Computed values

r2SCAN with HSE06 band edges gives the Au interstitial (Auᵢ) in rhombohedral LaAlO₃ (under the most favourable growth conditions for the dopant, Δμ_Au = 0 eV relative to the elemental phase) (remark: a lower state may be missing; the guest may have taken a host atom's site; not converged with the cell's size; not checked against measurements) a formation energy at the VBM for charge state -1 of 14.39 eV. r2SCAN with HSE06 band edges gives vanadium (V, which isn't a vacancy) on Al's site in Al8SbAs7 in F-43m (an ordered alloy, on the 16e site with 3 As + 1 Sb neighbours at a mean 2.49 Å, in the growth that favours it most, with chemical potentials relative to the elements of -0.4 eV for V and -0.32 eV for Al) (remark: the defect may not keep this charge in a larger cell; not checked against measurements) a formation energy at the VBM for charge state +2 of 1.35 eV. r2SCAN with HSE06 band edges predicts that a Cr substitutional on Ga (Cr_Ga) in gallium aluminum arsenide Ga₇AlAs₈ in F4̄3m (ordered alloy, Wyckoff position 4a, neighbors: 4 As, mean distance 2.46 Å, optimal growth conditions for incorporation on this site, element-referenced chemical potentials Cr: -0.75 eV, Ga: -0.86 eV) (remark: not checked against measurements) has a formation energy at the VBM for charge state +1 of 1.10 eV, a formation energy at the VBM for charge state 0 of 1.43 eV, a formation energy at the VBM for charge state -1 of 2.31 eV, a formation energy at the VBM for charge state -2 of 3.85 eV and a ΔH_f (E_F = E_VBM + E_g/2) of 1.43 eV. r2SCAN with HSE06 band edges predicts that a Ta substitutional on In (Ta_In) in indium aluminum arsenide InAl₃As₄ in P4̄3m (atomically ordered alloy, growth limit most favourable to defect formation, tantalum and indium chemical potentials of -0.93 and -0.44 eV, respectively, measured from the elements) (remark: not checked against measurements) has a formation energy at the VBM for charge state +2 of 1.24 eV, a formation energy at the VBM for charge state +1 of 1.76 eV, a formation energy at the VBM for charge state 0 of 2.75 eV, a formation energy at the VBM for charge state -1 of 4.99 eV, a formation energy at the VBM for charge state -2 of 7.64 eV and a ΔH_f (E_F = E_VBM + E_g/2) of 2.75 eV. r2SCAN+rVV10 with HSE06 band edges + a hydrogenic model with r2SCAN's band mass gives a Zn substitutional on Sb (Zn_Sb) in BiSbTe₃ in P2/m (atomically ordered alloy, growth limit most favourable to defect formation, zinc and antimony chemical potentials of -1.07 and -0.33 eV, respectively, measured from the elements) (remark: an unsure finite-size correction; not checked against measurements) a formation energy at the VBM for charge state 0 of 0.75 eV. r2SCAN with HSE06 band edges + a polaron self-interaction correction predicts that interstitial Pd in tetragonal BaTiO3 in P4mm (in the growth that favours it most, with chemical potentials relative to the elements of 0 eV for Pd) (remark: the perfect host is probably unstable at 0 K; a lower state may be missing; not checked against measurements) has a formation energy at the VBM for charge state +1 of 2.39 eV. r2SCAN+rVV10 with HSE06 band edges predicts that a C substitutional on Mo (C_Mo) in 2H-MoS₂ (dopant-favourable growth limit, (Δμ_C, Δμ_Mo) = (0, -2.97) eV with respect to the elements) (remark: an unsure finite-size correction; not checked against measurements) has a formation energy at the VBM for charge state -3 of 8.45 eV. r2SCAN with HSE06 band edges predicts that a Mn substitutional on Nb (Mn_Nb) in trigonal LiNbO₃ (dopant-favourable growth limit, (Δμ_Mn, Δμ_Nb) = (-4.14, -7.55) eV with respect to the elements) (remark: not checked against measurements) has a formation energy at the VBM for charge state +2 of -0.14 eV, a formation energy at the VBM for charge state +1 of 1.00 eV, a formation energy at the VBM for charge state 0 of 2.36 eV, a formation energy at the VBM for charge state -1 of 3.87 eV, a formation energy at the VBM for charge state -2 of 7.20 eV and a formation energy at the VBM for charge state -3 of 10.82 eV. r2SCAN+rVV10 with HSE06 band edges + a polaron self-interaction correction gives K on In's site in In3AlAs4 in P-43m (an ordered alloy, in the growth that favours it most, with chemical potentials relative to the elements of -1.23 eV for K and -0.61 eV for In) (remark: not converged with the cell's size; not checked against measurements) a formation energy at the VBM for charge state -1 of 3.72 eV and a ΔH_f (E_F = E_VBM + E_g/2) of 3.20 eV. r2SCAN+rVV10 with HSE06 band edges predicts that interstitial H in rock-salt PbSe in Fm-3m (in the growth that favours it most, with chemical potentials relative to the elements of -0.71 eV for H) (remark: not checked against measurements) has a formation energy at the VBM for charge state +1 of 1.36 eV, a formation energy at the VBM for charge state -1 of 2.59 eV and a ΔH_f (E_F = E_VBM + E_g/2) of 1.72 eV. r2SCAN with HSE06 band edges gives a Sr substitutional on Zr (Sr_Zr) in zircon (ZrSiO₄) (dopant-favourable growth limit, (Δμ_Sr, Δμ_Zr) = (-6.16, -9.29) eV with respect to the elements) (remark: not checked against measurements) a formation energy at the VBM for charge state 0 of 6.42 eV, a formation energy at the VBM for charge state -2 of 7.96 eV and a ΔH_f (E_F = E_VBM + E_g/2) of 1.51 eV. HSE06 predicts that Re on Al's site in InAl7N8 in Cm (an ordered alloy, on the 4b site with 4 N neighbours at a mean 1.90 Å, with the pure elements as reservoirs) (remark: a hybrid suits this metal reservoir poorly; not checked against measurements) has a formation energy at the VBM for charge state 0 of 6.82 eV and a formation energy at the VBM for charge state -1 of 10.72 eV. r2SCAN with HSE06 band edges gives a Ge substitutional on Zr (Ge_Zr) in orthorhombic PbZrO₃ (dopant-favourable growth limit, (Δμ_Ge, Δμ_Zr) = (-3.59, -9.04) eV with respect to the elements) (remark: not checked against measurements) a formation energy at the VBM for charge state +4 of -1.06 eV, a formation energy at the VBM for charge state +3 of -0.25 eV, a formation energy at the VBM for charge state +2 of -0.17 eV, a formation energy at the VBM for charge state 0 of 0.72 eV, a formation energy at the VBM for charge state -1 of 4.65 eV and a formation energy at the VBM for charge state -2 of 7.24 eV. r2SCAN+rVV10 with HSE06 band edges predicts that the Ru interstitial (Ruᵢ) in stibnite Sb₂S₃ (under the most favourable growth conditions for the dopant, Δμ_Ru = -1.16 eV relative to the elemental phase) (remark: a lower state may be missing; an unsure finite-size correction; not checked against measurements) has a formation energy at the VBM for charge state +6 of -1.02 eV. r2SCAN with HSE06 band edges gives a Na substitutional on Ti (Na_Ti) in cubic SrTiO₃ (dopant-favourable growth limit, (Δμ_Na, Δμ_Ti) = (-1.91, -8.87) eV with respect to the elements) (remark: not checked against measurements) a formation energy at the VBM for charge state +1 of 3.06 eV and a formation energy at the VBM for charge state -1 of 4.76 eV. r2SCAN with HSE06 band edges predicts that the Cl interstitial (Clᵢ) in YAG (Y₃Al₅O₁₂) in Ia3̄d (under the most favourable growth conditions for the dopant, Δμ_Cl = -1.2 eV relative to the elemental phase) (remark: a lower state may be missing; an unsure finite-size correction; not checked against measurements) has a formation energy at the VBM for charge state +5 of 1.96 eV and a formation energy at the VBM for charge state +4 of 2.24 eV.